dication [Ti(C₂H₈O₇P₂)(OH)₂(H₂O)₂]²⁺ in water, octahedral, singlet, ligand bound by 2 phosphoryl O, protonated at alcohol O and phosphoryl O ×4; ligand, in any protonation state: 1-hydroxyethane-1,1-diphosphonate by ωB97M-V/SMD//B3LYP-D4 with no outer waters => IAO charge on Ti 1.51 e, intrinsic atomic orbital charge on the 1-hydroxyethane-1,1-diphosphonate ligand 0.57 e, IAO group charge averaged over the water ligands 0.21 e, mean IAO partial charge on the OH ligands -0.25 e, highest IAO charge on any H atom 0.460 e